Computed values

We ran LAK ΔSCF on r2SCAN geometries on an In atom (with a share of the trapped electrons; neighbours O at 2.11, 2.19, 2.21 and 2.26 Å; nearest metal In at 2.83 Å; 3.32 Å from the defect) at interstitial H (charge -1; as a hydroxyl; nearest metals Ga at 2.4 Å, Zn at 2.6 Å, Zn at 2.8 Å, In at 2.9 Å and Ga at 3.0 Å) in amorphous In-Ga-Zn oxide (In:Ga:Zn = 4:2:3) (remark: not checked against measurements; a learned potential made the glass; metals trap two of the electrons, and in HSE06 such forms are almost never as stable as charge +1; without the cell's charged background, about 0.2 eV higher per unit of positive charge) and found that its core-level In 3d binding-energy shift (relative to its element's mean in the defect-free film) is -0.39 eV.
We ran rev-vdW-DF2 on the band of the O-H stretch of hydrogen-bonded OH bonded to Si (one mode per cell) at the reacting site before the step O-H* + O-Hf(NEtMe)3* → (O)2Hf(NEtMe)2* + HNEtMe (earlier: Hf(NEtMe)4 binds at O-H and loses NEtMe as HNEtMe) on a-SiO2 (4.1 OH/nm²) (1.5 nm² per periodic cell) (remark: not checked against measurements; one small patch, and a learned potential made the glass) and found that its infrared intensity (per cell, field normal to the surface) is 280 km/mol.
When a loss peak (mostly the O-H stretch of hydrogen-bonded OH bonded to two Al; the higher in wavenumber of 2 such) in the infrared difference spectrum (after less before, reacting groups only, field normal to the surface, 20 cm-1 line width) of the step O-H* + O-MoF5* → (O)2MoF4* + HF (earlier: MoF6 binds at O-H and loses F as HF) on hydroxylated α-Al2O3(0001) surface with 15.3 bridging OH groups per nm² (1.4 nm² per periodic cell) is calculated with r2SCAN+rVV10 (remark: such values missed their lab check in r2SCAN+rVV10; the product may have lower forms), the harmonic wavenumber is 3827 cm-1.
When initially unpassivated molybdenum (100) surface with chlorine adsorbed to an areal density of 7.6 atoms/nm² (0.79 nm² slab cell) is calculated with rev-vdW-DF2//r2SCAN+rVV10 (remark: r2SCAN+rVV10 missed its lab check on level shifts; r2SCAN+rVV10's magnetism here may be an artefact), the work function is 5.34 eV and the change in work function from the unmodified surface is 0.99 eV.
We ran RPBE on the (120) twin grain boundary in MnP-structure NiSi (remark: not checked against measurements) and found that its work of separation is 2.37 J/m².
When the reaction [C6H13S]* + Ru(tmm)(CO)3 → [C6H13S]Ru(tmm)(CO)2* + CO (Ru(tmm)(CO)3 = tricarbonyl(trimethylenemethane)ruthenium) at a full inhibitor layer of hexanethiol (bound by HexSH → C6H13S* + ½ H2; 5.7 per nm²), less one molecule per cell, on bare Ru(0001) (1.57 nm² cell, gas at 10 Pa) is calculated with transition-state theory on rev-vdW-DF2//r2SCAN+rVV10 (remark: not checked against measurements; from a constrained structure, not a true saddle; the final products' energy is unknown; with estimated vibrations), the log10 of the net rate per site in s⁻¹, ignoring competing reactions (150 °C) is -27.6, the log10 of the net rate per site in s⁻¹, ignoring competing reactions (250 °C) is -22.5 and the log10 of the net rate per site in s⁻¹, ignoring competing reactions (350 °C) is -19.1.
When the gas-phase reaction CH3CH2CH2N(CH3)CH3 → HN(CH3)2 + CH3CHCH2 is calculated with transition-state theory on r2SCAN-D4//PBE0-D3(BJ) with Lindemann falloff (remark: the same calculation in ωB97M-V missed its lab check on main-group rates), the log10 of the rate constant in s⁻¹ (300 °C, in 100 Pa of N2) is -11.2.
When gas-phase abstraction from SiBr4 by SiH3 to form SiBr3 and SiH3Br is calculated with ωB97M-V//ωB97X-D3(BJ) (remark: this method missed its lab check on activation energies), the activation enthalpy at 298 K (from separated reactants, doublet path) is 35.0 kJ/mol.